DFT results

crystal & case & method & remark & result \\
\hline
oxygen vacancy with incorporated chlorine near the interface of amorphous SiO$_2$ on amorphous InGaZnO$_4$, model 2 & 0.5 Å into the amorphous InGaZnO4 from interface 1 & hybrid DFT (HSE06) & one site in one model & total spin moment in charge state +1 0.00 μB; minimum bond length at the Cl atom (Cl–Si bond), charge state +1 2.129 Å; IAO charge on the chlorine atom (q = +1) -0.31 e \\
amorphous TiSi2O6 & reaction Ti-O + H2O → Ti-OH + H-O of one molecule with one Ti-O bond, at one 1.81 Å bond picked as typical, with the attacked Ti bonded to 4 O, and the leaving O to 1 Si and 1 Ti at an angle of 155° to the bond & rev-vdW-DF2 on r²SCAN+rVV10 geometries & not checked against measurements; a learned potential made the glass; other bonds change too; the search is unsure in glasses with a metal & ΔE(free molecule + empty glass → pre-reaction complex) -0.41 eV \\